Calculations on CoNi9Ga2 (space group P4/mmm) with r2SCAN meta-GGA yield a mean Bader charge on cobalt atoms of 0.25 e, a mean Bader charge on nickel atoms of -0.13 e and a mean Bader charge on gallium atoms of 0.45 e.